First-principles data

Within DFT (r2SCAN), the O self-interstitial in baddeleyite (ZrO2) (q = -2, point group C1) is found to have a ⟨d(O–Zr)⟩ (defect O, 2 neighbors, 72-site cell, 1 k-point) of 2.121 Å and a total spin magnetic moment of 0 μ_B.